a free-standing (001) film of 7 cation layers cut from polar orthorhombic (Pca21) Hf0.5Zr0.5O2, polar axis c, Hf and Zr in alternate planes, bare, faces named by its polarization as cut by r2SCAN+rVV10 (remark: not checked against measurements; the film left that phase as it relaxed, and what it became depends on the search) → CN_eff (cation layer 7 from the polarization's positive face) 4.9
a free-standing (101) film of 8 cation layers cut from polar orthorhombic (Pca21) ZrO2, polar axis c, with 2 × (OH⁻ added on the positive face and H⁺ added on the negative face) per 37 Å² cell by r2SCAN+rVV10 (remark: not checked against measurements; it may have no barrier to the lower form; only metastable) → CN_eff (cation layer 7 from the polarization's positive face) 6.2, CN_eff (cation layer 8 from the polarization's positive face) 5.2
m-HfO$_{2}$ ($\bar{1}$01) slab in vacuum (P21/c, 8 cation layers), with 3 NH3 taken up on each face per 35 Å² cell by r2SCAN+rVV10 (remark: not checked against measurements; some molecules are loosely bound and turn easily; sensitive to the arrangement of H) → layer-resolved ECoN, cation layer 7 from the higher-E$_{vac}$ surface 6.8, layer-resolved ECoN, cation layer 8 from the higher-E$_{vac}$ surface 6.5